| formula | system | method | remark | result |
|---|---|---|---|---|
| the aqueous cleavage of the In-O bond of InF2(H2O)-OIn(OH)2(H2O) (a cluster model of In2O3) by H3PO4 | 3 further explicit waters, etchant at 1 mol/L, a path on which the metal first binds the new group | ωB97M-V/SMD//B3LYP-D4 | this method missed its lab check; includes the metal's uptake of water; the metal may hold too few waters; forms with a further bridge, which can be much lower, were left out | ΔG$_{RC}$ relative to isolated reactants (T = 25 °C) -107.4 kJ/mol; first transition-state free energy referenced to the reactants at infinite separation (indium–oxygen bond formation, 25 °C) -90.7 kJ/mol; Gibbs free energy of the intermediate (bond intact, new non-water ligand on the metal) relative to the separated reactants at 25 °C -127.4 kJ/mol; Gibbs energy of the In–O cleavage/H-transfer transition state TS2 at 25 °C relative to the reactants at infinite separation -94.5 kJ/mol; ΔG of the product complex vs. separated reactants (25 °C) -99.4 kJ/mol |
| W–N bond cleavage in WO$_2$(OH)-NHWO$_2$OH (a cluster model of an oxidized tungsten nitride surface) by HF$_2$⁻ in aqueous solution | 3 further explicit waters, etchant at 1 mol/L, a path on which the metal first binds the new group | LC-ωPBE-D3(BJ)/SMD//B3LYP-D4 | this method missed its lab check; includes the metal's uptake of water; the metal may hold too few waters; forms with a further bridge, which can be much lower, were left out | ΔG$_{RC}$ relative to isolated reactants (T = 25 °C) -60.7 kJ/mol; Gibbs free energy difference ΔG at 25 °C of transition state 1 (W-F formation accompanied by H transfer) with respect to the sum of the isolated reactants -41.3 kJ/mol; Gibbs free energy of the intermediate (bond intact, new non-water ligand on the metal) relative to the separated reactants at 25 °C -95.6 kJ/mol; Gibbs energy of the W–N cleavage transition state (TS2) at 25 °C measured from the reactants at infinite separation -61.4 kJ/mol; ΔG of the product complex vs. separated reactants (25 °C) -169.0 kJ/mol |
| breaking of the silicon-oxygen (Si-O) bond of Si(C$_6$H$_5$)(OH)$_2$-OSiH$_3$, a cluster model of a low-k film or a silane monolayer, by HF plus H$_3$O⁺ in water | 3 further explicit waters, etchant at 1 mol/L, its parts already together, associative path | r2SCAN-D4/SMD//B3LYP-D4 | this method missed its lab check | ΔG$_{RC}$ relative to isolated reactants (T = 25 °C) 14.1 kJ/mol; ΔG‡(TS1) relative to separated reactants (Si–F formation + 2 H transfers, 25 °C) 50.2 kJ/mol; G(first intermediate, adduct) − G(separated reactants) at 25 °C 25.2 kJ/mol; Gibbs energy ΔG of transition state 2 (transfer of hydrogen) relative to the infinitely separated reactants at 25 °C 40.0 kJ/mol; Gibbs energy ΔG of the 2nd intermediate (addition complex) relative to the infinitely separated reactants at 25 °C 38.8 kJ/mol; ΔG‡ for H transfer via TS3 measured from the separated reactants at 25 °C 40.1 kJ/mol |
| reaction of In(OH)$_2$(H$_2$O)-OZn(OH)(H$_2$O)$_2$ with H$_3$PO$_4$ in water breaking the In-O bond (cluster model of an In, Ga, Zn or Sn oxide such as IGZO or ITO) | 3 further explicit waters, etchant at 1 mol/L, a path on which the metal first binds the new group | ωB97M-V/C-PCM//B3LYP-D4 | this method missed its lab check; includes the metal's uptake of water; the metal may hold too few waters; forms with a further bridge, which can be much lower, were left out | ΔG$_{RC}$ relative to isolated reactants (T = 25 °C) -73.3 kJ/mol; first transition-state free energy referenced to the reactants at infinite separation (indium–oxygen bond formation, 25 °C) -67.4 kJ/mol; Gibbs free energy of the intermediate (bond intact, new non-water ligand on the metal) relative to the separated reactants at 25 °C -94.6 kJ/mol; Gibbs energy of the In–O cleavage/H-transfer transition state TS2 at 25 °C relative to the reactants at infinite separation -61.4 kJ/mol; ΔG of the product complex vs. separated reactants (25 °C) -84.8 kJ/mol |
| aqueous cleavage of the Si-O bond of Si(CH3)2-O in the ring Si(CH3)2O(SiH2O) (a cluster model of a low-k organosilicate) by HF with H3O⁺ | 3 further explicit waters, etchant at 1 mol/L, its parts already together, associative path | r2SCAN-D4/SMD//B3LYP-D4 | this method missed its lab check | ΔG$_{RC}$ relative to isolated reactants (T = 25 °C) 27.7 kJ/mol; Gibbs free energy difference ΔG at 25 °C of transition state 1 (Si-F formation accompanied by H transfer) with respect to the sum of the isolated reactants 35.2 kJ/mol; G(first intermediate, adduct) − G(separated reactants) at 25 °C 37.9 kJ/mol; Gibbs energy ΔG of the 2nd intermediate (addition complex) relative to the infinitely separated reactants at 25 °C 27.8 kJ/mol; Gibbs free energy of TS3 (Si-O bond cleavage) relative to the separated reactants at 25 °C 37.8 kJ/mol; ΔG of the product complex vs. separated reactants (25 °C) -97.7 kJ/mol |
| reaction of HCl with WO$_2$(OH)–OWO$_2$OH (model compound for WO$_3$) that cleaves the W–O linkage in aqueous solution | 3 further explicit waters, etchant at 1 mol/L, its parts already together, a path on which the metal first binds the new group | r2SCAN-D4/SMD//B3LYP-D4 | this method missed its lab check; includes the metal's uptake of water; the metal may hold too few waters; forms with a further bridge, which can be much lower, were left out | ΔG$_{RC}$ relative to isolated reactants (T = 25 °C) -33.2 kJ/mol; Gibbs free energy of the intermediate (bond intact, new non-water ligand on the metal) relative to the separated reactants at 25 °C -46.6 kJ/mol; Gibbs energy of the W–O cleavage transition state (TS2) at 25 °C measured from the reactants at infinite separation 0.2 kJ/mol; ΔG of the product complex vs. separated reactants (25 °C) -15.0 kJ/mol |
| H₃O⁺-assisted cleavage of the Si–N bond of Si(OH)₃-NHSi(OH)₃ (a Si3N4 model cluster) by H₃PO₄ in water | 3 further explicit waters, etchant at 1 mol/L, its parts already together, associative path | r2SCAN-D4/SMD//B3LYP-D4 | this method missed its lab check | ΔG$_{RC}$ relative to isolated reactants (T = 25 °C) 7.5 kJ/mol; first transition-state free energy referenced to the reactants at infinite separation (silicon–oxygen bond formation, 25 °C) 40.8 kJ/mol; ΔG of the adduct intermediate with respect to the separate reactants at 25 °C -1.8 kJ/mol; Gibbs energy of the Si–N cleavage transition state (TS2) at 25 °C measured from the reactants at infinite separation 11.9 kJ/mol; ΔG of the product complex vs. separated reactants (25 °C) -61.9 kJ/mol |
| Si-H bond breaking by aqueous NH$_2$O⁻ etchant on silicon (SiH$_2$(SiH$_3$)-H cluster model) | 3 further explicit waters, etchant at 1 mol/L, associative path | ωB97M-V/SMD//B3LYP-D4 | this method missed its lab check | ΔG$_{RC}$ relative to isolated reactants (T = 25 °C) 19.9 kJ/mol; first transition-state free energy referenced to the reactants at infinite separation (silicon–oxygen bond formation, 25 °C) 32.4 kJ/mol; ΔG of the adduct intermediate with respect to the separate reactants at 25 °C 6.7 kJ/mol; free energy of the second transition state (Si–H bond breaking and hydrogen transfer) with respect to the isolated reactants at 25 °C 67.2 kJ/mol; ΔG of the product complex vs. separated reactants (25 °C) -57.0 kJ/mol |
| H$_3$PO$_4$-assisted hydrolysis of the Ge–Si bond in the SiGe cluster model Ge(OH)$_3$-SiH$_3$ in aqueous solution | 3 further explicit waters, etchant at 1 mol/L, direct path with no adduct | ωB97M-V/SMD//B3LYP-D4 | this method missed its lab check | ΔG$_{RC}$ relative to isolated reactants (T = 25 °C) 17.7 kJ/mol; Gibbs energy at 25 °C of the activated complex (formation of Ge–O, rupture of Ge–Si, 3 hydrogen transfers) taking the separated reactants as zero 182.1 kJ/mol; ΔG of the product complex vs. separated reactants (25 °C) -5.2 kJ/mol |
| the aqueous cleavage of the Ge-O bond of Ge(OH)F2-OSiH3 (a cluster model of SiGe's oxide) by HCl | 3 further explicit waters, etchant at 1 mol/L, its parts already together, associative path | PBE0-D3(BJ)/SMD//B3LYP-D4 | this method missed its lab check | ΔG$_{RC}$ relative to isolated reactants (T = 25 °C) 18.4 kJ/mol; first transition-state free energy referenced to the reactants at infinite separation (germanium–chlorine bond formation, 25 °C) 22.6 kJ/mol; G(first intermediate, adduct) − G(separated reactants) at 25 °C -6.6 kJ/mol; free energy of the Ge–O bond-forming/H-transfer transition state TS2 at 25 °C relative to the reactants at infinite separation 14.4 kJ/mol; Gibbs energy ΔG of the 2nd intermediate (addition complex) relative to the infinitely separated reactants at 25 °C -8.9 kJ/mol; relative free energy of TS3 (2 H transfers, 25 °C, isolated reactants = 0) 12.8 kJ/mol |
| oxidation of the Si–H bond of Si(OH)$_3$-H in aqueous H$_2$O$_2$/HF solution | 3 further explicit waters, etchant at 1 mol/L, its parts already together, multistep oxidation | LC-ωPBE-D3(BJ)/SMD//B3LYP-D4 | this method missed its lab check | ΔG$_{RC}$ relative to isolated reactants (T = 25 °C) 19.7 kJ/mol; Gibbs free energy difference ΔG at 25 °C of transition state 1 (Si-O formation accompanied by H transfer) with respect to the sum of the isolated reactants 65.4 kJ/mol; ΔG of the adduct intermediate with respect to the separate reactants at 25 °C 64.7 kJ/mol; free energy of the second transition state (H–O bond forming, Si–H and O–O bonds breaking, hydrogen transfer) with respect to the isolated reactants at 25 °C 133.8 kJ/mol; ΔG of the product complex vs. separated reactants (25 °C) -459.7 kJ/mol |
| the aqueous cleavage of the Si-C bond of Si(OH)3-CH2F (a cluster model of a low-k film, as made or after a plasma) by HF | 3 further explicit waters, etchant at 1 mol/L, associative path | LC-ωPBE-D3(BJ)/SMD//B3LYP-D4 | this method missed its lab check | ΔG$_{RC}$ relative to isolated reactants (T = 25 °C) 16.9 kJ/mol; Gibbs free energy difference ΔG at 25 °C of transition state 1 (Si-F formation accompanied by H transfer) with respect to the sum of the isolated reactants 59.3 kJ/mol; ΔG of the adduct intermediate with respect to the separate reactants at 25 °C 32.4 kJ/mol; free energy of the second transition state (Si–C bond breaking and hydrogen transfer) relative to the isolated reactants at 25 °C 156.9 kJ/mol; ΔG of the product complex vs. separated reactants (25 °C) -102.4 kJ/mol |
| H$_3$PO$_4$-assisted water cleavage of the B–N bond, BN cluster model B(NH$_2$)(OH)-NHB(NH$_2$)$_2$, aqueous | 3 further explicit waters, etchant at 1 mol/L, associative path | r2SCAN-D4/SMD//B3LYP-D4 | this method missed its lab check | ΔG$_{RC}$ relative to isolated reactants (T = 25 °C) 1.0 kJ/mol; G(first intermediate, adduct) − G(separated reactants) at 25 °C -13.3 kJ/mol; Gibbs energy ΔG of the 2nd intermediate (addition complex) relative to the infinitely separated reactants at 25 °C -23.4 kJ/mol; ΔG‡ for H transfer via TS3 measured from the separated reactants at 25 °C -14.0 kJ/mol; Gibbs free energy of the third intermediate (adduct) relative to the separated reactants at 25 °C -38.9 kJ/mol; ΔG‡ of TS4 (B–N bond scission) measured from the separated reactants at 25 °C -11.8 kJ/mol |
| acid hydrolysis of the Ge–N bond by aqueous H$_3$O⁺ in the GeF$_3$-NH$_2$ cluster model of an oxidized germanium nitride surface | 3 further explicit waters, etchant at 1 mol/L, associative path | ωB97M-V/C-PCM//B3LYP-D4 | this method missed its lab check | ΔG$_{RC}$ relative to isolated reactants (T = 25 °C) 42.0 kJ/mol; first transition-state free energy referenced to the reactants at infinite separation (germanium–oxygen bond formation, 25 °C) 40.6 kJ/mol; G(first intermediate, adduct) − G(separated reactants) at 25 °C 25.7 kJ/mol; Gibbs energy ΔG of the 2nd intermediate (addition complex) relative to the infinitely separated reactants at 25 °C -21.0 kJ/mol; relative Gibbs energy of the third transition state (Ge-O bond formation, 25 °C, separated reactants = 0) -11.6 kJ/mol; Gibbs free energy of the third intermediate (adduct) relative to the separated reactants at 25 °C -67.9 kJ/mol |
| aqueous Ti-O scission with HF$_2$⁻ as the etching species (Ti(OH)$_3$-OTi(OH)$_3$ cluster for TiO$_2$) | 1 further explicit water, etchant at 1 mol/L, a path on which the metal first binds the new group | ωB97M-V/SMD//B3LYP-D4 | this method missed its lab check; includes the metal's uptake of water; the metal may hold too few waters; with so few waters the separated reactants lie too high, so the etchant seems too reactive; forms with a further bridge, which can be much lower, were left out | ΔG$_{RC}$ relative to isolated reactants (T = 25 °C) 0.4 kJ/mol; first transition-state free energy referenced to the reactants at infinite separation (titanium–fluorine bond formation, 25 °C) 10.1 kJ/mol; ΔG for forming the first intermediate, with the bond unbroken and a new non-water ligand on the metal, from the separate reactants at 25 °C -20.2 kJ/mol; free energy of the second transition state (formation of the Ti–F bond) relative to the isolated reactants at 25 °C -17.1 kJ/mol; free energy of intermediate 2, with the bond unbroken and a new non-aqua ligand on the metal centre, relative to the isolated reactants at 25 °C -54.1 kJ/mol; Gibbs free energy of TS3 (Ti-O bond cleavage) relative to the separated reactants at 25 °C -9.8 kJ/mol |
| reaction of HF with Zn(OH)(H$_2$O)$_2$–TeH (model compound for ZnTe) that cleaves the Zn–Te linkage in aqueous solution | 3 further explicit waters, etchant at 1 mol/L, a path on which the metal first binds the new group | r2SCAN-D4/SMD//B3LYP-D4 | this method missed its lab check; includes the metal's uptake of water; the metal may hold too few waters | ΔG$_{RC}$ relative to isolated reactants (T = 25 °C) -39.9 kJ/mol; first transition-state free energy referenced to the reactants at infinite separation (zinc–fluorine bond formation, 25 °C) -14.4 kJ/mol; Gibbs free energy of the intermediate (bond intact, new non-water ligand on the metal) relative to the separated reactants at 25 °C -43.4 kJ/mol; ΔG of the product complex vs. separated reactants (25 °C) -7.6 kJ/mol |
| the aqueous oxidation of the Ge-H bond of GeH3-H by H2O2 with NH3 | 3 further explicit waters, etchant at 1 mol/L, its parts already together, one-step oxidation | PBE0-D3(BJ)/SMD//B3LYP-D4 | this method missed its lab check | ΔG$_{RC}$ relative to isolated reactants (T = 25 °C) 22.4 kJ/mol; ΔG‡ relative to separated reactants for Ge-O bond formation, H-O bond formation, Ge-H bond breaking, O-O bond breaking and H transfer, 25 °C 134.3 kJ/mol; ΔG of the product complex vs. separated reactants (25 °C) -332.8 kJ/mol |
| the aqueous cleavage of the Ti-O bond of Ti(OSiH3)2(OH)-OSiH3 (a cluster model of a silicate of Ti) by HCl | 3 further explicit waters, etchant at 1 mol/L, its parts already together, a path on which the metal first binds the new group | LC-ωPBE-D3(BJ)/SMD//B3LYP-D4 | this method missed its lab check; includes the metal's uptake of water; the metal may hold too few waters; forms with a further bridge, which can be much lower, were left out | ΔG$_{RC}$ relative to isolated reactants (T = 25 °C) -19.4 kJ/mol; first transition-state free energy referenced to the reactants at infinite separation (titanium–chlorine bond formation, 25 °C) 28.5 kJ/mol; Gibbs free energy of the intermediate (bond intact, new non-water ligand on the metal) relative to the separated reactants at 25 °C 2.4 kJ/mol; Gibbs energy of the Ti–O cleavage transition state (TS2) at 25 °C measured from the reactants at infinite separation 29.1 kJ/mol; ΔG of the product complex vs. separated reactants (25 °C) 11.6 kJ/mol |
| reaction of HF with Zr(OH)F$_2$–OZr(OH)$_3$ (model compound for ZrO$_2$) that cleaves the Zr–O linkage in aqueous solution | 3 further explicit waters, etchant at 1 mol/L, a path on which the metal first binds the new group | ωB97M-V/SMD//B3LYP-D4 | this method missed its lab check; includes the metal's uptake of water; the metal may hold too few waters; forms with a further bridge, which can be much lower, were left out | ΔG$_{RC}$ relative to isolated reactants (T = 25 °C) -84.7 kJ/mol; Gibbs free energy difference ΔG at 25 °C of transition state 1 (Zr-F formation accompanied by H transfer) with respect to the sum of the isolated reactants -66.9 kJ/mol; ΔG for forming the first intermediate, with the bond unbroken and a new non-water ligand on the metal, from the separate reactants at 25 °C -142.5 kJ/mol; Gibbs energy ΔG of transition state 2 (transfer of hydrogen) relative to the infinitely separated reactants at 25 °C -90.6 kJ/mol; free energy of intermediate 2, with the bond unbroken and a new non-aqua ligand on the metal centre, relative to the isolated reactants at 25 °C -145.3 kJ/mol; Gibbs free energy of TS3 (Zr-O bond cleavage) relative to the separated reactants at 25 °C -91.9 kJ/mol |
| breaking by water, helped by NH$_3$, of the Si-Si bond of an edge SiH$_2$-Si on a ten-atom silicon cage capped with H (a (100)-face cluster model of silicon), in aqueous solution | 3 further explicit waters, etchant at 1 mol/L, direct path with no adduct | PBE0-D3(BJ)/SMD//B3LYP-D4 | this method missed its lab check | ΔG$_{RC}$ relative to isolated reactants (T = 25 °C) 25.1 kJ/mol; Gibbs energy of activation Δ‡G at 25 °C for step 1 (silicon–oxygen bond formation, silicon–silicon bond cleavage and hydrogen transfer) referenced to the separated reactants 70.5 kJ/mol; free energy at 25 °C of the bond-cleaved intermediate with a new group on the centre, relative to the isolated reactants 57.1 kJ/mol; Gibbs energy ΔG of transition state 2 (transfer of hydrogen) relative to the infinitely separated reactants at 25 °C 63.2 kJ/mol; ΔG of the product complex vs. separated reactants (25 °C) -11.4 kJ/mol |
| HF-assisted hydrolysis of the Si–O bond in the SiO$_2$ cluster model Si(OSiH$_3$)$_3$-OH in aqueous solution | 3 further explicit waters, etchant at 1 mol/L, associative path | r2SCAN-D4/SMD//B3LYP-D4 | this method missed its lab check | ΔG$_{RC}$ relative to isolated reactants (T = 25 °C) 16.5 kJ/mol; ΔG‡(TS1) relative to separated reactants (Si–O formation + 3 H transfers, 25 °C) 71.5 kJ/mol; ΔG of the adduct intermediate with respect to the separate reactants at 25 °C 57.6 kJ/mol; Gibbs energy of the Si–O cleavage transition state (TS2) at 25 °C measured from the reactants at infinite separation 62.3 kJ/mol; ΔG of the product complex vs. separated reactants (25 °C) 22.5 kJ/mol |
| aqueous Si–H hydrolysis on silicon with NH$_3$ as promoter (cluster model: SiH$_2$(SiH$_3$)-H) | 3 further explicit waters, etchant at 1 mol/L, associative path | ωB97M-V/SMD//B3LYP-D4 | this method missed its lab check | ΔG$_{RC}$ relative to isolated reactants (T = 25 °C) 29.9 kJ/mol; Gibbs free energy difference ΔG at 25 °C of transition state 1 (Si-O formation accompanied by H transfer) with respect to the sum of the isolated reactants 78.7 kJ/mol; ΔG of the adduct intermediate with respect to the separate reactants at 25 °C 73.2 kJ/mol; Gibbs energy of the second transition state relative to the separated reactants (Si-N forms, Si-H breaks and H transfer, 25 °C) 92.4 kJ/mol; ΔG of the product complex vs. separated reactants (25 °C) -26.7 kJ/mol |
| wet-etch step in which HF, together with HCl, breaks the Si-O bond of Si(OH)$_2$F-OH in water | 3 further explicit waters, etchant at 1 mol/L, its parts already together, associative path | DLPNO-CCSD(T)/CBS//B3LYP-D4 plus ωB97M-V/SMD solvation | this method missed its lab check | ΔG$_{RC}$ relative to isolated reactants (T = 25 °C) 16.1 kJ/mol; Gibbs free energy difference ΔG at 25 °C of transition state 1 (Si-F formation accompanied by H transfer) with respect to the sum of the isolated reactants 47.6 kJ/mol; G(first intermediate, adduct) − G(separated reactants) at 25 °C 22.5 kJ/mol; Gibbs energy ΔG of the 2nd intermediate (addition complex) relative to the infinitely separated reactants at 25 °C 5.5 kJ/mol; Gibbs free energy of TS3 (Si-O bond cleavage) relative to the separated reactants at 25 °C 11.7 kJ/mol; ΔG of the product complex vs. separated reactants (25 °C) -13.4 kJ/mol |
| rupture of the Si–N linkage of SiF$_3$–NHSiF$_3$ (a molecular model of silicon nitride) by HF and H$_3$O⁺ acting together in water | 3 further explicit waters, etchant at 1 mol/L, its parts already together, associative path | PBE0-D3(BJ)/SMD//B3LYP-D4 | this method missed its lab check | ΔG$_{RC}$ relative to isolated reactants (T = 25 °C) 31.8 kJ/mol; G(first intermediate, adduct) − G(separated reactants) at 25 °C 15.1 kJ/mol; Gibbs energy ΔG of transition state 2 (transfer of hydrogen) relative to the infinitely separated reactants at 25 °C 25.1 kJ/mol; Gibbs energy ΔG of the 2nd intermediate (addition complex) relative to the infinitely separated reactants at 25 °C 3.5 kJ/mol; Gibbs free energy of TS3 (Si-N bond cleavage) relative to the separated reactants at 25 °C 13.6 kJ/mol |
| the aqueous cleavage of the Si-O bond of Si(OH)2-O in the ring Si(OH)2O(SiH2O) (a cluster model of strained SiO2) by H3PO4 with H3O⁺ | 3 further explicit waters, etchant at 1 mol/L, its parts already together, associative path | ωB97M-V/SMD//B3LYP-D4 | this method missed its lab check | ΔG$_{RC}$ relative to isolated reactants (T = 25 °C) 27.5 kJ/mol; first transition-state free energy referenced to the reactants at infinite separation (silicon–oxygen bond formation, 25 °C) 33.1 kJ/mol; ΔG of the adduct intermediate with respect to the separate reactants at 25 °C 9.3 kJ/mol; Gibbs energy of the Si–O cleavage/H-transfer transition state TS2 at 25 °C relative to the reactants at infinite separation 11.1 kJ/mol; ΔG of the product complex vs. separated reactants (25 °C) -68.5 kJ/mol |
| anionic HF$_2$⁻ cleavage of the Si–O bond in Si(CH$_3$)$_2$–O of the cyclic organosilicate low-k model Si(CH$_3$)$_2$O(SiH$_2$O), aqueous | 3 further explicit waters, etchant at 1 mol/L, associative path | LC-ωPBE-D3(BJ)/SMD//B3LYP-D4 | this method missed its lab check | ΔG$_{RC}$ relative to isolated reactants (T = 25 °C) 32.6 kJ/mol; Gibbs free energy difference ΔG at 25 °C of transition state 1 (Si-F formation accompanied by H transfer) with respect to the sum of the isolated reactants 40.1 kJ/mol; ΔG of the adduct intermediate with respect to the separate reactants at 25 °C 15.4 kJ/mol; ΔG of the product complex vs. separated reactants (25 °C) -72.5 kJ/mol |
| B-O bond-breaking reaction in wet etching of borosilicate glass (modeled as a B(OH)$_2$-OSi(OH)$_3$ cluster) by aqueous OH⁻ | 4 further explicit waters, etchant at 1 mol/L, associative path | ωB97M-V/SMD//B3LYP-D4 | this method missed its lab check | ΔG$_{RC}$ relative to isolated reactants (T = 25 °C) -25.0 kJ/mol; Gibbs free energy difference ΔG at 25 °C of transition state 1 (B-O formation accompanied by H transfer) with respect to the sum of the isolated reactants 7.5 kJ/mol; ΔG of the adduct intermediate with respect to the separate reactants at 25 °C -34.6 kJ/mol; Gibbs energy of the B–O cleavage transition state (TS2) at 25 °C measured from the reactants at infinite separation 6.2 kJ/mol; ΔG of the product complex vs. separated reactants (25 °C) -24.1 kJ/mol |
| hydrolysis of the Si–Cl bond in Si(SiH$_3$)$_3$–Cl (a cluster model of halogen-etched silicon) in aqueous solution | no further explicit waters, etchant at 1 mol/L, direct path with no adduct | LC-ωPBE-D3(BJ)/SMD//B3LYP-D4 | this method missed its lab check | ΔG$_{RC}$ relative to isolated reactants (T = 25 °C) 17.0 kJ/mol; relative free energy of the TS (Si-O formation, Si-Cl cleavage and H transfer, separated reactants = 0, 25 °C) 113.4 kJ/mol; ΔG of the product complex vs. separated reactants (25 °C) 35.3 kJ/mol |
| the aqueous cleavage of the Al-N bond of AlCl2(H2O)-NH2 (a cluster model of AlN) by H3PO4 | 3 further explicit waters, etchant at 1 mol/L, a path on which the metal first binds the new group | ωB97M-V/C-PCM//B3LYP-D4 | this method missed its lab check; includes the metal's uptake of water; the metal may hold too few waters | ΔG$_{RC}$ relative to isolated reactants (T = 25 °C) -33.8 kJ/mol; first transition-state free energy referenced to the reactants at infinite separation (aluminum–oxygen bond formation, 25 °C) 16.0 kJ/mol; ΔG for forming the first intermediate, with the bond unbroken and a new non-water ligand on the metal, from the separate reactants at 25 °C -3.8 kJ/mol; relative Gibbs energy of TS2 (3 H transfers, 25 °C, separated reactants = 0) 2.5 kJ/mol; free energy of intermediate 2, with the bond unbroken and a new non-aqua ligand on the metal centre, relative to the isolated reactants at 25 °C -60.9 kJ/mol; free energy of the third transition state (Al-N bond breaking with hydrogen transfer) with respect to the isolated reactants at 25 °C 4.4 kJ/mol |
| the aqueous cleavage of the Si-O bond of SiF3-OSi(OH)3 (a cluster model of SiO2) by HF | 4 further explicit waters, etchant at 1 mol/L, associative path | PBE0-D3(BJ)/SMD//B3LYP-D4 | this method missed its lab check | ΔG$_{RC}$ relative to isolated reactants (T = 25 °C) 12.0 kJ/mol; Gibbs free energy difference ΔG at 25 °C of transition state 1 (Si-F formation accompanied by H transfer) with respect to the sum of the isolated reactants 23.4 kJ/mol; G(first intermediate, adduct) − G(separated reactants) at 25 °C -10.3 kJ/mol; free energy of the second transition state (formation of the Si–O bond) relative to the isolated reactants at 25 °C 19.4 kJ/mol; Gibbs energy ΔG of the 2nd intermediate (addition complex) relative to the infinitely separated reactants at 25 °C 10.1 kJ/mol; Gibbs free energy of the third intermediate (adduct) relative to the separated reactants at 25 °C 1.4 kJ/mol |
| Si-O scission by HF with H$_3$PO$_4$ (aqueous, SiO$_2$ modeled as the cluster Si(OSiH$_3$)(OH)F-OSiH$_3$) | 3 further explicit waters, etchant at 1 mol/L, its parts already together, associative path | r2SCAN-D4/SMD//B3LYP-D4 | this method missed its lab check | ΔG$_{RC}$ relative to isolated reactants (T = 25 °C) 19.7 kJ/mol; Gibbs free energy difference ΔG at 25 °C of transition state 1 (Si-F formation accompanied by H transfer) with respect to the sum of the isolated reactants 31.2 kJ/mol; Gibbs energy ΔG of transition state 2 (transfer of hydrogen) relative to the infinitely separated reactants at 25 °C 24.4 kJ/mol; Gibbs energy ΔG of the 2nd intermediate (addition complex) relative to the infinitely separated reactants at 25 °C 26.9 kJ/mol; Gibbs free energy of TS3 (Si-O bond cleavage) relative to the separated reactants at 25 °C 34.8 kJ/mol; ΔG of the product complex vs. separated reactants (25 °C) 12.3 kJ/mol |
| water-induced Si–O bond rupture in a low-κ organosilicate modeled as a Si(CH$_3$)$_3$-OH cluster in aqueous solution | 3 further explicit waters, in pure water, direct path with no adduct | ωB97M-V/SMD//B3LYP-D4 | this method missed its lab check | ΔG$_{RC}$ relative to isolated reactants (T = 25 °C) 17.1 kJ/mol; relative free energy of the TS (Si-O formation, Si-O cleavage and 4 H transfers, separated reactants = 0, 25 °C) 155.2 kJ/mol; ΔG of the product complex vs. separated reactants (25 °C) 15.5 kJ/mol |